Calculated properties

According to HSE06 on r²SCAN geometries, a Zn atom (neighbours O at 1.88, 1.94 and 2.11 Å; H at 1.67 Å; nearest metal In at 2.98 Å; 1.67 Å from the defect) at interstitial H (charge -1; as H on metal; nearest metals Zn at 1.7 Å, In at 1.8 Å, Ga at 3.0 Å, Zn at 3.0 Å and Ga at 3.5 Å) in amorphous InGaZnO4 (cooled at 270 K/ps) (remark: such values missed their lab check; a learned potential made the glass; usually not the lowest form at this charge) has a quadrupole coupling C_Q of ⁶⁷Zn of 25.3 MHz and a field-gradient asymmetry η of 0.80.